First-principles data

When a 20-micron 4H-BP layer with 6.83E15/cm³ doping is calculated with VASP (mBJ) (remark: an upper limit), the log10 of the tunneling current density at breakdown is -20 A/cm².
When a 1 µm, 1×10¹⁵ cm⁻³ doped GaAs layer is calculated with band-to-band tunnelling in the simulated diode, from HSE06-matched PBE bands, the log10 of the tunneling current density at breakdown is -13.4 A/cm².
When 20 µm of 2H-SiC, doped to 3e15 cm⁻³ is calculated with Quantum ESPRESSO (PBE) (remark: an upper limit), the log10 of the tunneling current density at breakdown is -20 A/cm².
We ran band-to-band tunnelling in the simulated diode, from HSE06-matched PBE bands on a 1.45 µm, 1×10¹⁵ cm⁻³ doped Al₃GaSb₄ layer (remark: an upper limit) and found that its log10 of the tunneling current density at breakdown is -20 A/cm².
We ran Band-to-band tunnelling model with HSE06 gap and PBE momentum matrix elements on 22 µm of 3C-GaN, doped to 2e15 cm⁻³ (remark: an upper limit) and found that its log10 of the tunneling current density at breakdown is -20 A/cm².